DFT results

RbNbS$_3$(100) surface (Cmc2$_1$, #36)
functional: r2SCAN
surface energy: 0.1 J/m2